According to transition-state theory on r2SCAN+rVV10, the reaction SiH2Cl2(g) → SiHCl2* + H* (dissociative adsorption) at the two atoms of one dimer (bare Si and bare Si) on clean Si(001)-2×1 (2.36 nm² cell) (remark: this method missed its lab check on barriers) has a log₁₀ of the first-order rate constant for reaction from the adsorbed state, in s⁻¹, at 400 °C of 10.0 and a log₁₀ of the first-order rate constant for reaction from the adsorbed state, in s⁻¹, at 600 °C of 10.4. At the RPBE on r2SCAN geometries level, a titanium-for-nickel substitution (TiNi) in Ni2Si (Pnma) (lowest-energy inequivalent site, rich limits bounded by the elemental phases or spontaneous vacancy formation, competing compounds not considered) (remark: not checked against measurements) shows a heat of solution of bulk titanium at the Ni-rich limit of 0.19 eV and a heat of solution of bulk titanium at the Si-rich limit of -0.58 eV. According to PBE0-D3(BJ)/SMD//B3LYP-D4 with 12 explicit outer waters, the aqueous half-reaction [WO2F(OH)(H2O)2] + e⁻ ⇌ [WOF(OH)3]⁻ + H2O (remark: the method's mean absolute error on like measurements is 0.19 V) has a standard reduction potential vs. SHE of -0.57 V. At the CCSD(T)//ωB97X-D3(BJ) level, the gas-phase dissociative electron attachment e⁻ + GeMe3(NMe2) → GeMe2(NMe2) + CH3⁻ (remark: not checked against measurements) shows a 0 K thermochemical threshold energy of 3.28 eV. According to PBEsol on HSE06 geometries, C on B's site next to Si on B's site in h-BN (P63/mmc) (at the measured lattice, charge +1, spin 1/2, about C1 symmetry, nucleus: N with 3 B at 1.45 Å, 3.0 Å from the atom with the most spin) has an isotropic hyperfine parameter A_iso of ¹⁴N of 14.4 MHz, a ¹⁴N anisotropic hyperfine constant b (A∥ = a + 2b) of 3.99 MHz, a ¹⁴N nuclear quadrupole coupling constant of 0.25 MHz and a net unpaired spin inside the atomic Voronoi polyhedron of 0.088 electrons. At the HSE06 on r2SCAN geometries level, a Ga atom (bonded to 4 O; 3.71 Å from the defect) at interstitial H (charge -1; as H on metal; nearest metals Ga at 1.6 Å, Zn at 1.8 Å, Ga at 2.9 Å, Ga at 3.2 Å and Zn at 3.2 Å) in amorphous Ga-Zn-O with Ga:Zn = 2:1 (remark: such values missed their lab check; a learned potential made the glass; usually not the lowest form at this charge) shows a ⁷¹Ga NMR quadrupolar coupling parameter C_Q of 11.7 MHz. At the ωB97X-D3(BJ) level, the gas-phase ligand exchange NbBr5 + BCl3 → NbBr4Cl + BBrCl2 shows a r(Nb–Cl) for the bond formed in the first product of 2.30 angstrom, a Mayer bond index for the Nb-Cl bond formed in the first product of 1.14, a first product's Hirshfeld charge on niobium of 0.63 e, a B-Br bond length in the second product (bond formed by the reaction) of 1.90 angstrom, a Mayer bond order (MBO) of the newly formed B–Br bond in the second product of 1.34 and a B Hirshfeld charge (product 2) of 0.14 e. At the PBEsol ΔSCF on r2SCAN geometries level, a Si atom (bonded to 4 O at 1.61 to 1.62 Å; 4.3 Å into the amorphous SiO2 from the electrode's outer plane) in a stack of Pt(111)/amorphous SiO2/Pt(111) stack (remark: atoms' shifts narrowly missed their lab check; one small model of the interface; the stack has a lower, rebuilt form; the shift's zero is unsure by a few tenths of an eV; the frozen core made Si's shifts 12% too large in test molecules) shows a Si 2p core-level shift with respect to the mean binding energy in a-SiO2 3–5.5 Å from the metal of 0.33 eV, an initial-state Si 2p core-level BE shift (zero at the mean line 3–5.5 Å from the metal in amorphous SiO2) of 0.25 eV and a final-state screening component of the Si 2p XPS shift relative to the mean line 3–5.5 Å into the amorphous SiO2 from the metal of 0.08 eV. At the PBEsol on HSE06 geometries level, F on O's site next to Fe on Ga's site in beta-Ga2O3 (C2/m) (charge +1, spin 5/2, on the O site with 3 Ga at a mean 1.91 Å and the Ga site with 6 O at a mean 2.00 Å, about C1 symmetry, nucleus: O with 3 Ga at 1.89 to 2.05 Å and 1 Fe at 2.10 Å, 2.1 Å from the atom with the most spin) shows a ¹⁷O A_iso of -9.60 MHz, a ¹⁷O anisotropic HFCC A_aniso (A∥ = A_iso + 2A_aniso) of -2.37 MHz, a ¹⁷O NQCC of -2.50 MHz and a net unpaired spin inside the atomic Voronoi polyhedron of 0.091 electrons. According to PBEsol ΔSCF on r2SCAN+rVV10 geometries, a Cl atom (bonded to Sn; one of 2 alike) of intact adsorbed SnCl4 on pristine CoSi2(111) terminated by a complete Si–Co–Si triple layer (adsorbed at a surface density of 0.91 × 10¹⁴ per cm²) (remark: not checked against measurements; partly dissociated, with a bond stretched by over 18%; at best metastable, as a reacted form is lower) has a Cl 2p3/2 BE shift (after adding the work function of the surface without adsorbates, reference: Cl attached to Sn in SnCl4 vapor) of -3.02 eV. According to RPBE on r2SCAN+rVV10 geometries, a wurtzite-phase Al0.67Sc0.33N(0001) layer between two platinum (111) contacts held at the same potential (8 cation planes thick, ordered alloy with zigzag chains of the rarer cation, fcc Pt strained to fit the film, abrupt single-domain model, with Hf in place of all the outermost cations at its top interface) (remark: not checked against measurements) has a difference in average electron barrier height of the two interfaces (polarization up minus down) of -0.87 eV and an energy difference between polarization states (up minus down) of -0.16 J m⁻². At the r2SCAN-D4/SMD//B3LYP-D4 level, the cleavage of the Si-Si bond in the Si model cluster Si(SiH3)F2-SiH3 by HO2⁻ in aqueous solution with retention of the anion's O-O bond (1 M etchant, 3 more waters treated explicitly, associative channel) (remark: this method missed its lab check; another of the molecules may react from a side branch more easily) shows an activation free energy at 25 °C (largest rise from the reactants or any earlier minimum) of 55.8 kJ/mol and a per-bond log10 TST rate (rate in s⁻¹) for 1 M etchant at T = 25 °C of 3.0. According to r²SCAN, Al on Ga's site near the interface of amorphous SiO2 on β-Ga2O3(-201) (2.5 Å deep, β-Ga2O3 side of interface 1) (remark: one site in one model; includes a wider rearrangement of the stack; involves a charge at which the stack's own anions bond to each other; the same calculation in HSE06 missed its lab check) has a (+2/0) charge transition level above the VBM of β-Ga2O3 of 0.19 eV. According to r2SCAN ΔSCF on r2SCAN+rVV10 geometries, a C atom (in a molecule with no bond to the surface; bonded to 3 H and Si; one of 6 alike) of intact adsorbed SiMe3(NHSiMe3) on MgO(100) (clean surface) (adsorbed at a surface density of 0.71 × 10¹⁴ per cm²) (remark: its lab check passed, but had no case like this) has a C 1s binding energy (referenced to the vacuum level of the adsorbate-free surface, calibrated to one measured line) of 288.83 eV. At the rev-vdW-DF2 level, H2* on Si-terminated tetragonal WSi2(112) with F* preadsorbed at 7.2 nm⁻² (A = 1.24 nm²) (remark: the surface itself rearranges; may include a further rebuilding of the surface) shows a length of the H–H bond in the adsorbed state of 0.75 angstrom. At the r²SCAN level, a suspended (100)-oriented film, 0.88 nm in thickness, of NTa (Fm-3m) (4-layer slab at 300 K, current in the [011] direction, from site projections within atomic spheres) shows a proportion of the total ballistic conductance G_bal on the Ta and N atoms of plane 1 from the top of 23.9 % and a proportion of the total ballistic conductance G_bal on the Ta and N atoms of plane 2 from the top of 26.1 %. At the RPBE//rev-vdW-DF2 level, the reaction Ru(EtCp)(dmpd)* → Ru(EtCp)* + dmpd* on Ru(0001) precovered with 7.5 NH per nm² (1.59 nm² cell, dmpd: 2,4-dimethylpentadienyl) (remark: the layer has a lower arrangement that the search missed; DFT didn't follow the whole path; the reactant is unbound in this method, so this means little) shows an Ea from the adsorbed reactant of 2.84 eV. According to optB88-vdW//rev-vdW-DF2, the reaction Pt(CH3)3(Cp)* → Pt(CH3)3* + (Cp)* on Si-terminated PtSi(011) (axes b < a < c) precovered with 3.8 CH3 per nm² (A = 1.58 nm²) (remark: the same calculation in rev-vdW-DF2 missed its lab check on clean surfaces' barriers; the barrier may be too high, as the path starts above the reactants' lowest state; the saddle has no imaginary mode on a rigid slab; further bonds break past the saddle) has an Ea from the adsorbed reactant of 1.12 eV and a transition-state energy relative to the gas-phase reactant of -0.66 eV. According to rev-vdW-DF2//r2SCAN+rVV10, GaMe3 adsorbed on fluorinated hexagonal La2O3(0001), with 15.0 F per nm² (non-dissociative adsorption, θ = 0.83 nm⁻²) (remark: not checked against measurements; one of several forms of this termination; the surface is metastable, as it has a lower form) has an E_ads (negative for stable adsorption) of -0.75 eV. At the binary-encounter-Bethe (BEB) theory on G0W0 levels//ωB97X-D3(BJ) level, gaseous GaH3(thf) (name: trihydrido(tetrahydrofuran)gallium) (remark: not checked against measurements) shows an electron energy at the peak of the ionisation cross section of 76 eV. According to r2SCAN+rVV10, a near-interface S vacancy complexed with 2 H atoms at a-HfO2/monolayer MoS2 (1.5 Å from interface 1 in monolayer MoS2) (remark: one site in one model; the passivant doesn't stay bonded at the defect; its depth differs with its charge; a broken-symmetry spin state; the same calculation in HSE06 missed its lab check) has an energy separation from the monolayer MoS2 VBM up to the (+2/+1) transition level of 1.11 eV. According to HSE06 on r2SCAN geometries, an In atom (bonded to 6 O at 2.05 to 2.48 Å) in amorphous InGaZnO_x (In/Ga/Zn molar ratio 1/3/2) (pristine, quenched model 8) (remark: such values missed their lab check, which had only other elements; a learned potential made the glass) has a QCC C_Q for In-115 of 271 MHz. According to r2SCAN+rVV10, the reaction Ga(C2H5)3(g) → Ga(C2H5)2* + C2H5* (dissociative adsorption; Ga(C2H5)2 goes to the N atom and C2H5 to the Al atom) at two top atoms that face each other across a trough (bare Al and bare N) on bare AlN(10-10) (surface supercell of 1.23 nm²) has a net charge of the reacting Al atom from Bader analysis of the transition state of 2.47 e, a net charge of the reacting N atom from Bader analysis of the transition state of -2.31 e, a net charge of the reacting Ga atom from Bader analysis of the transition state of 1.34 e and a net charge of the reacting C atom from Bader analysis of the transition state of -0.69 e. At the optB86b-vdW on r2SCAN geometries level, dissolved Zn in Nb2N (P-31m) (rich limits set by the pure elements or spontaneous vacancies, ignoring other compounds) (remark: not checked against measurements) shows an activation energy for interstitial diffusion at equilibrium under Nb-rich conditions, referenced to the most stable site of 3.57 eV and an activation energy for interstitial diffusion at equilibrium under N-rich conditions, referenced to the most stable site of 5.15 eV. At the LAK on r2SCAN geometries level, a Ga atom (bonded to 4 O; 3.87 Å from the defect) at interstitial H (charge -1; as H on metal; nearest metals In at 1.8 Å, Zn at 1.9 Å, Ga at 2.3 Å, In at 2.6 Å and In at 3.5 Å) in amorphous InGaZnO_x (In/Ga/Zn molar ratio 2/3/1) (remark: such values missed their lab check; a learned potential made the glass; usually not the lowest form at this charge; includes a lasting rearrangement of the glass) shows a ⁷¹Ga NMR quadrupolar coupling parameter C_Q of 16.3 MHz. At the DD-PBE0 on HSE06 geometries level, the carbon-germanium pair (CO–GeAl) in corundum (Al2O3) (charge 0, spin 1/2, about C1 symmetry, nucleus: C with 1 Ge at 1.83 Å and 3 Al at 1.91 to 2.03 Å, part of the defect and with the most spin) shows a carbon-13 contact hyperfine coupling of 46.7 MHz, a dipolar part of the ¹³C hyperfine interaction, (A∥ − A_iso)/2 of 67.2 MHz and a net unpaired spin inside the atomic Voronoi polyhedron of 0.749 electrons. At the binary-encounter-Bethe (BEB) theory on G0W0 levels//ωB97X-D3(BJ) level, gaseous SiF3(OEt) (name: ethoxytrifluorosilane) (remark: not checked against measurements) shows a Maxwellian-averaged ionization rate coefficient at an electron temperature of 2 eV of 6.4e-17 m³/s, a Maxwellian-averaged ionization rate coefficient at an electron temperature of 3 eV of 8.5e-16 m³/s, a Maxwellian-averaged ionization rate coefficient at an electron temperature of 5 eV of 8.4e-15 m³/s and a Maxwellian-averaged ionization rate coefficient at an electron temperature of 10 eV of 6e-14 m³/s. According to HSE06, a Ge dangling bond back-bonded to three Ge atoms near the SiO2/Ge(001) interface (1.1 Å into the Ge from interface 2, total charge 0, reaction: Ge• + HF → Ge-F + H) (remark: one path at one site in one model; not checked against measurements) has a reaction energy, ΔE of 1.87 eV. At the DD-PBE0 on HSE06 geometries level, the phosphorus-titanium pair (PC–TiSi) in 4H-CSi (P63mc) (4H polytype, charge 0, spin 1/2, on the quasi-cubic site of C and the quasi-cubic site of Si, about Cs symmetry, nucleus: C with 4 Si at 1.87 to 1.89 Å, 4.04 Å from the atom with the most spin, mean of 2 alike) (remark: not fully relaxed) shows a carbon-13 contact hyperfine coupling of 17.8 MHz, a dipolar part of the ¹³C hyperfine interaction, (A∥ − A_iso)/2 of 1.01 MHz and a net unpaired spin inside the atomic Voronoi polyhedron of 0.011 electrons. At the DD-r2SCAN level, Ge on Si's site next to Si on N's site in β-Si3N4 (P63/m) (in its lowest form at each charge) (remark: not checked against measurements) shows a lowest principal value of the elastic dipole tensor for q = -1, EF = E_VBM (positive = expansive) of 3.9 eV, an elastic dipole tensor, middle principal component, q = -1, EF at VBM, positive if the defect expands the lattice of 25.5 eV and an elastic dipole tensor, max. principal value (q = -1, EF at VBM, > 0 for expansion) of 34.2 eV. At the PBEsol level, substitutional Al on the Co site at the coincidence-site interface of Si-terminated CoSi2(111) and elemental Ru(0001) (interfacial solute density of one atom per 0.86 nm², 7:13 surface cells in coincidence at 5.2°, ruthenium layer strained by 2% and 2%) (remark: the same calculation in r2SCAN missed its lab check; an idealized interface, with no sites tried inside the Ru; the conductor would break within itself first) shows a Rice-Wang ΔW_sep per solute, solute retained on the cleaved Ru surface (< 0 embrittling) of 0.36 eV. According to HSE06, a barium-for-silicon substitution (BaSi) in CN4Si2 (Aea2) has a 0–0 transition energy for electron capture starting from charge state -1 of 3.77 eV, a reorganisation energy λ for electron capture by a centre of charge -1 of 1.08 eV, an average phonon energy for electron capture in charge state -1 of 97 meV, a classical NMP barrier (e⁻ capture, initial charge state -1) of 1.68 eV, a peak emission energy Eem for electron capture at charge -1 (if radiative) of 2.69 eV and a free-to-bound emission linewidth at 300 K (electron capture in charge state -1) of 0.78 eV.